Task: estimate the PBEsol result for ReHfS₂Te₂ [Imm2] (remark: doubtful: it includes the strain energy of another functional's geometry).
Answer: E_form -0.71 eV atom⁻¹

Task: estimate the PBEsol result for manganese monoantimonide [P6₃/mmc] (starting from the P63/mmc structure).
Answer: E_form 0.00 eV atom⁻¹
Measurements on MnSb (P63/mmc) find a formation enthalpy of -27.2 kJ/mol, or -0.141 eV/atom (hexagonal, 298 K).

Q: What does LDA give for Mn₂Pt [Immm] (remark: not the ground state; doubtful)?
A: The E_form is -0.06 eV atom⁻¹.

Q: What does MS2 give for PbMo₆S₈ Chevrel phase (remark: doubtful: it includes the strain energy of another functional's geometry)?
A: The E_form is -0.67 eV atom⁻¹.

Q: What does r2SCAN give for Pd₂Mg₂LiNaH₆ [P3̄m1]?
A: The E_form is -0.21 eV atom⁻¹.

Q: What does PET-OMat-S (machine-learned potential) give for AlCuPt₂ [P4/mmm]?
A: The E_form is -0.70 eV atom⁻¹.

Task: estimate the LDA result for Mg3ZnSe4 [Cm].
Answer: E_form -1.03 eV atom⁻¹

Q: What does PBE give for NbWMgKO₆ [F4̄3m]?
A: The E_form is -2.17 eV atom⁻¹.

Q: What does LDA give for W₂SSe₂Te [P3m1] (5% unlike-species pairs, P3m1 ordering) (remark: doubtful: it includes the strain energy of another functional's geometry)?
A: The E_form is -0.55 eV atom⁻¹.

Q: What does SevenNet-0 (machine-learned potential) give for CdBa₂B₆O₁₂ [R3̄]?
A: The E_form is -2.56 eV atom⁻¹.

Q: What does PET-MAD-S 1.6 (machine-learned potential) give for W4NS [I-4m2]?
A: The E_form is 0.47 eV atom⁻¹.

Q: What does r2SCAN+rVV10 give for AuCoZr₄ [I422] (remark: doubtful: it includes the strain energy of another functional's geometry)?
A: The E_form is -0.27 eV atom⁻¹.

Task: estimate the PBEsol result for TiHf₄C₅ [R3̄m].
Answer: E_form -0.97 eV atom⁻¹

Q: What does PET-MAD-S 1.6 (machine-learned potential) give for BaMg2Pb [P4/mmm]?
A: The E_form is -0.12 eV atom⁻¹.

Task: estimate the LDA result for ScB₃N₄ [P6̄m2].
Answer: E_form -0.11 eV atom⁻¹

Task: estimate the PBE result for SnCaS₃ [R3m].
Answer: E_form -0.78 eV atom⁻¹

Q: What does r2SCAN+D4 give for AlInS₃ [Cm] (remark: doubtful: it includes the strain energy of another functional's geometry)?
A: The E_form is -0.98 eV atom⁻¹.

Q: What does PET-OMat-S (machine-learned potential) give for InSc₅Y₂N₈ [C222]?
A: The E_form is -1.59 eV atom⁻¹.

Task: estimate the PBEsol result for AlAuCdO₄ [R3m].
Answer: E_form -1.25 eV atom⁻¹

Q: What does LDA give for chalcopyrite zinc tin diarsenide?
A: The E_form is -0.09 eV atom⁻¹.
In the lab, it shows a formation enthalpy of -58.6 kJ/mol.

Task: estimate the PBEsol result for AuAgSe [Fddd].
Answer: E_form 0.03 eV atom⁻¹

Q: What does r2SCAN give for Al₄SbAs₃ [Amm2]?
A: The E_form is -0.50 eV atom⁻¹.

Task: estimate the rev-vdW-DF2 result for Ga2AlBN4 [Cm] (remark: doubtful: it includes the strain energy of another functional's geometry).
Answer: E_form -0.81 eV atom⁻¹

Q: What does revTPSS give for V₄TiSi₃ [I4/mcm]?
A: The E_form is -0.65 eV atom⁻¹.

Task: estimate the PBE result for rock salt tin monoarsenide [Fm3̄m].
Answer: E_form -0.06 eV atom⁻¹

Q: What does r2SCAN give for Lu₃GaO₆ [R3]?
A: The E_form is -3.36 eV atom⁻¹.

Q: What does SevenNet-l3i5 (machine-learned potential) give for AlIn3P4 [P-43m]?
A: The E_form is -0.34 eV atom⁻¹.

Task: estimate the PBEsol result for TaSiGe₂ [P4̄m2].
Answer: E_form 0.70 eV atom⁻¹

Task: estimate the PBE+D3(BJ) result for beta-quartz germanium(IV) oxide (remark: doubtful: it includes the strain energy of another functional's geometry).
Answer: E_form -1.51 eV atom⁻¹
As measured, GeO2 (phase not stated) has a formation enthalpy of -536.8 kJ/mol, or -1.855 eV/atom (298 K).

Q: What does PBEsol give for ZrGe₃O₈ [C222]?
A: The E_form is -2.10 eV atom⁻¹.

Q: What does rSCAN give for SiGe [Imm2]?
A: The E_form is 0.01 eV atom⁻¹.

Task: estimate the PBEsol result for AlBiO₃ [R3̄c].
Answer: E_form -2.19 eV atom⁻¹